First-principles data

According to HSE06+D3(BJ)//r²SCAN+rVV10, a 6-atom Mg cluster on Si(100)-(2×1):H with one H on each dimer atom (lowest form found, unreacted with the surface) (remark: the same calculation in r2SCAN+rVV10 missed its lab check; includes a change of depth between the clusters; a larger cell may hold a lower, longer shape; rests on an intact structure that is metastable against reacting with the surface) has a splitting energy into 4-atom + 2-atom adsorbed clusters of 0.26 eV.